Task: estimate the rev-vdW-DF2 result for Sc(MeCp)3 adsorbed on Al/Sc-terminated Al3Sc(111) precovered with 6.9 H per nm² (2.03 nm² cell) (remark: this method missed its lab check on clean surfaces; the surface itself rearranges; the search may have missed a lower arrangement of the layer).
Answer: adsorption energy (negative if bound) -1.17 eV and change in adsorption energy from the clean surface (positive if weaker) 0.46 eV